{"formula": "an isolated pair of neutral Lu and Re atoms", "case": "lowest electronic state found, classical scattering by the repulsive part of the potential, by centre-of-mass energy", "xc": "scalar-relativistic ωB97M-V", "remark": "not checked against measurements", "momentum transfer cross-section σmt at a collision energy of 100 eV [Å²]": 4.95, "momentum transfer cross-section σmt at a collision energy of 300 eV [Å²]": 3.39, "momentum transfer cross-section σmt at a collision energy of 1000 eV [Å²]": 2.08, "momentum transfer cross-section σmt at a collision energy of 3000 eV [Å²]": 1.25}
{"formula": "pair of neutral Tc and Re atoms in vacuum", "case": "lowest electronic state found, classical scattering, repulsive part of the potential, vs. center-of-mass energy", "xc": "scalar-relativistic ωB97M-V", "remark": "not checked against measurements", "momentum transfer cross-section σmt at a collision energy of 100 eV [Å²]": 4.70, "momentum transfer cross-section σmt at a collision energy of 300 eV [Å²]": 3.22, "momentum transfer cross-section σmt at a collision energy of 1000 eV [Å²]": 1.94, "momentum transfer cross-section σmt at a collision energy of 3000 eV [Å²]": 1.09}